| formula | space group | system | experiment | functional | calculated electronic band gap [eV] |
|---|---|---|---|---|---|
| SnPb2SiGe4 | Amm2 | +1.5% biaxial strain in the (010) plane | - | DFT-PBE | 0.0 |
| hexagonal BiTeF | P6_3mc | - | - | HSEsol | 1.5 |
| tetragonal Cu2CdTiTe4 | I-42m | +1% uniaxial strain along [110] | - | DFT-PBE | 0.3 |
| cubic ZnSe | F-43m | on the lattice of ZnS | unstrained ZnSe (cubic (Td)): band gap 2.82 eV (single crystal, direct) | GW (G₀W₀@PBE) | 3.2 |
| orthorhombic WTi3Si4 | Pmm2 | -0.5% uniaxial strain along [001] | - | DFT-PBEsol | 0.0 |
| tetragonal Pb2TiTaO6 | P4/mmm | -0.8% uniaxial strain along [110] | - | DFT-PBE | 0.0 |
| trigonal In3GaSe3S | P3m1 | -0.8% biaxial strain in the (0001) plane | - | HSE06@PBE | 1.2 |
| cubic perovskite LaAlO3 | - | -1.6% uniaxial strain along [111] | unstrained LaAlO3 (perovskite, R-3c): band gap 5.6 eV | PW91 | 3.5 |